Simulation summary

r2SCAN predicts that a-Co-Ta-P (18 at.% Ta and 11 at.% P, balance Co) (remark: a learned potential made the glass) has a density of 10.7 g/cm³.
HSE06 predicts that an oxygen monovacancy (VO) in non-crystalline Sc$_{2}$O$_{3}$ (remark: this method missed its lab check; a learned potential made the glass) has a standard deviation over sites of the vertical level above valence band (charge +2 to +1) of 0.20 eV, a standard deviation over sites of the vertical level above valence band (charge +1 to +2) of 0.30 eV, a standard deviation over sites of the vertical level above valence band (charge +1 to 0) of 0.15 eV, a standard deviation over sites of the vertical level above valence band (charge 0 to +1) of 0.27 eV, a standard deviation over sites of the vertical level above valence band (charge -1 to 0) of 0.11 eV and a standard deviation over sites of the vertical level above valence band (charge -2 to -1) of 0.20 eV.
r2SCAN+rVV10 gives non-crystalline silicon phosphorus oxide (Si$_{0.79}$P$_{0.21}$O$_{2.105}$) (remark: a learned potential made the glass; this method failed its lab check; its conductivities tend to be low) a Allen-Feldman thermal conductivity (600 K) of 1.11 W/(m K).
r2SCAN+rVV10 predicts that non-crystalline Se-Si-As (25 at.% Si and 5 at.% As, balance Se) (remark: a learned potential made the glass; this method failed its lab check; its conductivities tend to be low) has a Allen-Feldman thermal conductivity (600 K) of 0.148 W/(m K).